Simulation summary

Calculations on cyclo[C(CH3)(SiCl3)CHCHCHCH]* → (MeCp)* + SiCl3* on the Si-terminated HfSi(210) surface (axes b < c < a) with rev-vdW-DF2 (remark: this method missed its lab check) yield an activation barrier relative to the adsorbed reactant of 0.88 eV and a saddle-point energy with respect to the gaseous reactant of -0.33 eV.

With r2SCAN meta-GGA, we obtain for solute Cd atoms in MoSi2 (space group I4/mmm) (Δμ_i ≤ 0 and vacancy E_f ≥ 0 as the only bounds on the rich limits, no limits from other compounds) (remark: this method missed its lab check; may not be converged with the cell's size; this route is in doubt) an equilibrium activation energy for diffusion by the Si vacancy mechanism, relative to its most stable site (Mo-rich limit) of 2.64 eV and an equilibrium activation energy for diffusion by the Si vacancy mechanism, relative to its most stable site (Si-rich limit) of 3.34 eV.